With PET-OMat-S (machine-learned potential), we obtain for a neutral Ti-site vacancy (VTi) in Mg2TiO4 in Pbam, #55 (28 atoms per supercell, pure elements as reference) a ΔEf of 14.4 eV.

Calculations on a neutral Ge-site vacancy (VGe) (site 8 of 15) in Ge15Si in P1, #1 (32-atom supercell, Ge-rich conditions) with DFT-HSE06 (remark: doubtful: it includes the strain energy of another functional's geometry) yield a ΔEf of 2.9 eV.

Calculations on neutral antisite Pd on the Ag sublattice (PdAg) (site 2 of 2) in PdAg3 in Pmmn, #59 (32-atom supercell, Pd-rich conditions) with DFT-PBEsol yield a ΔEf of 0.0 eV.

Calculations on a neutral Al vacancy (site 7 of 7) in GaAl7P3As5 in Pm (32-atom cell, from the pure elements) with DFT-HSE06 (remark: doubtful: it includes the strain energy of another functional's geometry) yield a ΔEf of 5.3 eV.

Calculations on a neutral S-site vacancy (VS) (site 3 of 3) in Ca6S5 in C2/m, #12 (33-atom supercell, S-rich conditions) with PBEsol+D3(BJ) (remark: doubtful: it includes the strain energy of another functional's geometry) yield a ΔEf of 5.5 eV.

With DFT-PBEsol, we obtain for a neutral F-site vacancy (VF) in a sheet of CuF3 (32-atom supercell, F-rich conditions) (remark: doubtful: two programs disagree under PBEsol) a ΔEf of 1.5 eV.

Calculations on a neutral Mo-site vacancy (VMo) (next to 2 Mo and 6 Nb) in Nb2Mo3 in R-3m, #166 (35-atom supercell, Nb-rich conditions) with DFT-r2SCAN yield a ΔEf of 3.2 eV.

With SG4, we obtain for a neutral Ag-site vacancy (VAg) in AgZn4 in C2/m, #12 (30-atom supercell, Zn-rich conditions) (remark: doubtful: it includes the strain energy of another functional's geometry) a ΔEf of 0.7 eV.

Calculations on a neutral Ge-site vacancy (VGe) (site 1 of 5) in SnGe7Se7Te in Pmm2, #25 (32 atoms per supercell, pure elements as reference) with PET-OMAD-S (machine-learned potential) (remark: doubtful: the cells may differ in a second way, such as a distortion that only some of them made, so their differences needn't come from the stated change) yield a ΔEf of 0.2 eV.

With DFT-HSE06, we obtain for a neutral Sn interstitial in Mg4In4Sn in I4/mmm (27-atom cell, from the pure elements) (remark: doubtful: it includes the strain energy of another functional's geometry) a ΔEf of 2.3 eV.

Calculations on a neutral Na-site vacancy (VNa) (site 1 of 2) in Na3GaI4 in I4/mmm, #139 (32 atoms per supercell, pure elements as reference) with PET-OMat-S (machine-learned potential) yield a ΔEf of 2.1 eV.

With r2SCAN+rVV10, we obtain for a neutral N vacancy (next to 4 Ga) in In2Ga4N5As in P3 (36-atom cell, from the pure elements) a ΔEf of 3.7 eV.

Calculations on neutral antisite Sc on the Cu sublattice (ScCu) in Ba3Sc2Cu2O5S2 in I4/mmm, #139 (28 atoms per supercell, pure elements as reference) with r2SCAN+rVV10 yield a ΔEf of 0.2 eV.

With DFT-PBEsol, we obtain for a neutral O-site vacancy (VO) (site 2 of 3) in ZrTi2O6 in C2, #5 (36 atoms per supercell, pure elements as reference) a ΔEf of 6.0 eV.

With DFT-r2SCAN, we obtain for a neutral Ni-site vacancy (VNi) (site 1 of 3) in Mg2LaNi9 in R-3m, #166 (36 atoms per supercell, pure elements as reference) a ΔEf of 1.6 eV.

With SevenNet-0 (machine-learned potential), we obtain for a neutral B interstitial (B_{i}) in Sr3Ta4O12 in Im-3, #204 (38 atoms per supercell, pure elements as reference) (remark: doubtful) a ΔEf of 3.2 eV.